Calculated properties

[HSE06 on r²SCAN geometries] amorphous oxide of In and Ga in the atomic ratio 1:5, O atom (bonded to 1 In and 2 Ga; 3.59 Å from the defect) at interstitial H (charge +1; as a hydroxyl; nearest metals Ga at 2.4 Å, Ga at 2.5 Å, Ga at 2.6 Å, Ga at 3.0 Å and Ga at 3.4 Å) (remark: such values missed their lab check; a learned potential made the glass): C_Q (e²qQ/h) of ¹⁷O = 6.23 MHz
[HSE06 on r²SCAN geometries] In-Ga-Zn oxide (amorphous, 2:3:1 metal atomic ratio), O atom (bonded to 1 In and 2 Ga; 3.59 Å from the defect) at an O vacancy holding one H (charge +1; as H on metal; the missing O was bonded to 1 In and 2 Ga; nearest metals Ga at 1.8 Å, In at 2.2 Å, Ga at 2.5 Å, Ga at 3.4 Å and Ga at 3.8 Å) (remark: such values missed their lab check; a learned potential made the glass): C_Q (e²qQ/h) of ¹⁷O = 5.03 MHz
[HSE06 on r²SCAN geometries] amorphous In-Zn oxide (In:Zn = 2:1), O atom (bonded to 4 In; 3.53 Å from the defect) at an O vacancy (charge +2; the missing O was bonded to 3 In; nearest metals In at 2.0 Å, In at 2.0 Å, In at 2.2 Å, In at 3.4 Å and In at 3.4 Å) (remark: such values missed their lab check; a learned potential made the glass; the sign means little, as η is near 1): C_Q (e²qQ/h) of ¹⁷O = 1.96 MHz
[HSE06 on r²SCAN geometries] amorphous In-Ga oxide (In:Ga = 1:2), O atom (bonded to 2 In and 1 Ga; 3.49 Å from the defect) at interstitial H (charge +1; as a hydroxyl; nearest metals Ga at 2.5 Å, Ga at 2.6 Å, Ga at 2.8 Å, Ga at 2.9 Å and In at 3.1 Å) (remark: such values missed their lab check; a learned potential made the glass; includes a lasting rearrangement of the glass): C_Q (e²qQ/h) of ¹⁷O = 6.42 MHz
[LAK on r²SCAN geometries] amorphous oxide of Ga and Zn in the atomic ratio 1:1, O atom (bonded to 1 Ga and 2 Zn at 1.84 to 1.96 Å), melt-quench model no. 3, without defects (remark: such values missed their lab check; a learned potential made the glass): C_Q (e²qQ/h) of ¹⁷O = 3.29 MHz
[LAK on r²SCAN geometries] amorphous In-Ga-Zn oxide (In:Ga:Zn = 1:4:1), O atom (bonded to 3 Ga at 1.83 to 2.10 Å), defect-free, quenched sample 4 (remark: such values missed their lab check; a learned potential made the glass): C_Q (e²qQ/h) of ¹⁷O = 5.16 MHz
[LAK on r²SCAN geometries] amorphous oxide of Ga and Zn in the atomic ratio 2:1, O atom (bonded to 2 Ga and 1 Zn; 2.96 Å from the defect) at an O vacancy holding two H (charge +2; as one H on metal and a hydroxyl; the missing O was bonded to 2 Ga and 2 Zn; nearest metals Ga at 1.9 Å, Zn at 1.9 Å, Ga at 2.4 Å, Zn at 2.5 Å and Zn at 3.3 Å) (remark: such values missed their lab check; a learned potential made the glass): C_Q (e²qQ/h) of ¹⁷O = -5.04 MHz
[LAK on r²SCAN geometries] amorphous In-Zn oxide (In:Zn = 1:2), O atom (bonded to 2 In and 2 Zn; 3.00 Å from the defect) at interstitial H (charge -1; as H on metal; nearest metals Zn at 1.8 Å, In at 2.0 Å, Zn at 2.8 Å, Zn at 3.0 Å and In at 3.0 Å) (remark: such values missed their lab check; a learned potential made the glass; usually not the lowest form at this charge): C_Q (e²qQ/h) of ¹⁷O = 2.60 MHz
[LAK on r²SCAN geometries] underdense amorphous InGaZnO4 of density 5.53 g/cm³, O atom (bonded to 1 In and 2 Ga; to 1 In, 2 Ga and 1 Zn without the defect; 2.52 Å from the defect) at interstitial H (charge +1; as a hydroxyl; nearest metals In at 2.7 Å, In at 2.8 Å, In at 3.0 Å, Ga at 3.2 Å and Ga at 3.3 Å) (remark: such values missed their lab check; a learned potential made the glass; includes a lasting rearrangement of the glass): C_Q (e²qQ/h) of ¹⁷O = 5.78 MHz
[LAK on r²SCAN geometries] In-Ga-Zn oxide (amorphous, 5:1:6 metal atomic ratio), O atom (bonded to 3 In and 1 Zn; 3.82 Å from the defect) at an O vacancy (charge 0; the missing O was bonded to 3 In; nearest metals In at 1.5 Å, In at 2.2 Å, In at 2.6 Å, In at 3.5 Å and Zn at 3.5 Å) (remark: such values missed their lab check; a learned potential made the glass; includes a lasting rearrangement of the glass): C_Q (e²qQ/h) of ¹⁷O = 2.98 MHz
[LAK on r²SCAN geometries] amorphous oxide of Ga and Zn in the atomic ratio 1:5, O atom (bonded to 4 Zn; 3.45 Å from the defect) at an O vacancy (charge +2; the missing O was bonded to 1 Ga and 2 Zn; nearest metals Zn at 2.0 Å, Zn at 2.7 Å, Ga at 2.7 Å, Zn at 2.8 Å and Zn at 3.0 Å) (remark: such values missed their lab check; a learned potential made the glass; includes a lasting rearrangement of the glass): C_Q (e²qQ/h) of ¹⁷O = 2.05 MHz
[LAK on r²SCAN geometries] In2O3 in the amorphous phase, O atom (bonded to 4 In; 3.48 Å from the defect) at interstitial H (charge -1; as a hydroxyl; nearest metals In at 2.4 Å, In at 2.6 Å, In at 2.6 Å, In at 2.9 Å and In at 2.9 Å) (remark: such values missed their lab check; a learned potential made the glass; it may ionize in a larger cell; metals trap two of the electrons, and in HSE06 such forms are almost never as stable as charge +1; includes a lasting rearrangement of the glass): C_Q (e²qQ/h) of ¹⁷O = 2.32 MHz